Calculations on La3SnO [C2/m, No. 12] with r2SCAN+rVV10 yield a N(EF) including spin-orbit coupling of 0.62 per eV per atom.

With DFT (r2SCAN), we obtain for LaPdAuSn2 [P21/m, No. 11] a N(EF) including spin-orbit coupling of 0.37 per eV per atom.